First-principles data

crystalline TaZn on amorphous HfO2 with 7 O/nm² between them; r2SCAN meta-GGA (remark: a learned potential made the glass; this method failed its lab check); effective gate work function φm,eff 4.054 eV
crystalline TaW/HfSiO4 gate stack; r2SCAN meta-GGA (remark: a learned potential made the glass; this method failed its lab check); effective gate work function φm,eff 4.532 eV
largely disordered Lu3W/HfSiO4 gate stack, with 7 interfacial O atoms per nm²; r2SCAN meta-GGA (remark: a learned potential made the glass; this method failed its lab check); effective gate work function φm,eff 3.593 eV
largely disordered Ba3Cu on amorphous ZrO2; r2SCAN meta-GGA (remark: a learned potential made the glass; this method failed its lab check); effective gate work function φm,eff 3.431 eV
Al3Ti on amorphous ZrO2; r2SCAN meta-GGA (remark: a learned potential made the glass; this method failed a lab check: effective work function on HfO₂); effective gate work function φm,eff 3.676 eV
Nb3Ga on amorphous HfO2; r2SCAN meta-GGA (remark: a learned potential made the glass; this method failed a lab check: effective work function on HfO₂); effective gate work function φm,eff 3.792 eV
crystalline Ti3YN4/HfO2 gate stack, with 7 interfacial O atoms per nm²; r2SCAN meta-GGA (remark: a learned potential made the glass; this method failed its lab check); effective gate work function φm,eff 5.231 eV
crystalline Mo3AlC4/Al2O3 gate stack, with 7 interfacial O atoms per nm²; r2SCAN meta-GGA (remark: a learned potential made the glass; this method failed its lab check); effective gate work function φm,eff 4.309 eV
largely disordered Cd/HfO2 gate stack, with 4.5 interfacial O atoms per nm²; r2SCAN meta-GGA (remark: a learned potential made the glass; this method failed its lab check); effective gate work function φm,eff 4.820 eV
crystalline TiAlN2/ZrO2 gate stack, with 4.5 interfacial O atoms per nm²; r2SCAN meta-GGA (remark: a learned potential made the glass; this method failed its lab check); effective gate work function φm,eff 4.586 eV
CrMn/HfO2 gate stack; r2SCAN meta-GGA (remark: a learned potential made the glass; this method failed a lab check: effective work function on HfO₂); effective gate work function φm,eff 3.994 eV
AlPt/SiO2 gate stack; r2SCAN meta-GGA (remark: a learned potential made the glass); effective gate work function φm,eff 3.944 eV; work function Φ of the detached electrode 4.427 eV; work per unit area to separate the interface without relaxation 0.635 J/m²
Cd3Co/ZrO2 gate stack; r2SCAN meta-GGA (remark: a learned potential made the glass; this method failed a lab check: effective work function on HfO₂); effective gate work function φm,eff 3.898 eV
crystalline PtTa on amorphous ZrO2 with 4.5 O/nm² between them; r2SCAN meta-GGA (remark: a learned potential made the glass; this method failed its lab check); effective gate work function φm,eff 4.288 eV
W3Lu on amorphous SiO2; r2SCAN meta-GGA (remark: a learned potential made the glass); effective gate work function φm,eff 3.476 eV; work function Φ of the detached electrode 3.029 eV
crystalline HfN/Al2O3 gate stack, with 7 interfacial O atoms per nm²; r2SCAN meta-GGA (remark: a learned potential made the glass; this method failed its lab check); effective gate work function φm,eff 4.518 eV
crystalline Hf3TaN4/Al2O3 gate stack; r2SCAN meta-GGA (remark: a learned potential made the glass; this method failed its lab check); effective gate work function φm,eff 4.776 eV
crystalline HfTiN2/Al2O3 gate stack; r2SCAN meta-GGA (remark: a learned potential made the glass; this method failed its lab check); effective gate work function φm,eff 3.265 eV
largely disordered Mo3Y/Al2O3 gate stack, with 4.5 interfacial O atoms per nm²; r2SCAN meta-GGA (remark: a learned potential made the glass; this method failed its lab check); effective gate work function φm,eff 3.517 eV
crystalline WC/ZrO2 gate stack; r2SCAN meta-GGA (remark: a learned potential made the glass; this method failed its lab check); effective gate work function φm,eff 4.172 eV
W3Ir/HfO2 gate stack; r2SCAN meta-GGA (remark: a learned potential made the glass; this method failed a lab check: effective work function on HfO₂); effective gate work function φm,eff 4.027 eV
largely disordered Zn3Cd on amorphous HfO2; r2SCAN meta-GGA (remark: a learned potential made the glass; this method failed its lab check); effective gate work function φm,eff 3.935 eV
crystalline HfW/Al2O3 gate stack; r2SCAN meta-GGA (remark: a learned potential made the glass; this method failed its lab check); effective gate work function φm,eff 3.863 eV
largely disordered HfIr/Al2O3 gate stack; r2SCAN meta-GGA (remark: a learned potential made the glass; this method failed its lab check); effective gate work function φm,eff 4.128 eV